{"compound": "intermetallic PdAg5", "space_group": "Cmmm", "system": "(100) biaxial strain, ε = +2.4%", "method": "MS-B86bl", "density of states within about 0.2 eV of the Fermi level [states/eV per atom]": 0.286}
{"compound": "ZnSe", "space_group": "P63/mmc", "method": "GGA-PBEsol", "density of states within about 0.2 eV of the Fermi level [states/eV per atom]": 0.158, "mean Fermi velocity [10⁵ m/s]": 3.628, "energy relative to the zinc blende structure [meV/atom]": 271.6}
{"compound": "nickel germanide Ni7Ge", "space_group": "Fm-3m", "system": "(001) biaxial strain, ε = +3.6%", "method": "r²SCAN", "density of states within about 0.2 eV of the Fermi level [states/eV per atom]": 0.912, "spin polarisation near the Fermi level [%]": -59.49, "largest spin moment on one atom [μB]": 0.838, "energy relative to the unstrained cell [meV/atom]": 20.01, "mean in-plane stress, positive in tension [GPa]": 7.402}
{"compound": "indium vanadium selenide InVSe2", "space_group": "P-6m2", "system": "under +0.75% shear between [0001] and [1-100]", "method": "SCAN", "density of states within about 0.2 eV of the Fermi level [states/eV per atom]": 0.560, "mean Fermi velocity [10⁵ m/s]": 3.584}
{"compound": "sodium silver indium selenide Na2AgInSe2", "space_group": "P-6m2", "method": "TM", "density of states within about 0.2 eV of the Fermi level [states/eV per atom]": 0.145}
{"compound": "HfAlSe", "space_group": "P4/nmm", "method": "optPBE-vdW", "density of states within about 0.2 eV of the Fermi level [states/eV per atom]": 0.461}
{"compound": "Sc2Ag3", "space_group": "I4/mmm", "method": "MS2", "density of states within about 0.2 eV of the Fermi level [states/eV per atom]": 0.612}
{"compound": "HfZrCdAg", "space_group": "P4mm", "method": "HSE", "density of states within about 0.2 eV of the Fermi level [states/eV per atom]": 0.292, "mean Fermi velocity [10⁵ m/s]": 6.209}
{"compound": "GeSiC", "space_group": "P3m1", "system": "P = 6 GPa", "method": "HSE", "density of states within about 0.2 eV of the Fermi level [states/eV per atom]": 0.148}
{"compound": "BaMgZnGa2", "space_group": "I-4m2", "system": "+1% uniaxial strain along [110]", "method": "MS-B86bl", "density of states within about 0.2 eV of the Fermi level [states/eV per atom]": 0.436}
{"compound": "intermetallic TiNiCuAl", "space_group": "F-43m", "method": "GGA-PBEsol", "density of states within about 0.2 eV of the Fermi level [states/eV per atom]": 0.509, "mean Fermi velocity [10⁵ m/s]": 3.144, "shear modulus (Hill average) [GPa]": 67.90, "Young's modulus (Hill average) [GPa]": 179.2, "elastic constant C11 [GPa]": 209.8, "elastic constant C12 [GPa]": 143.2}
{"compound": "Zr2SSe2Te", "space_group": "P3m1", "method": "DFT-LDA", "density of states within about 0.2 eV of the Fermi level [states/eV per atom]": 0.225}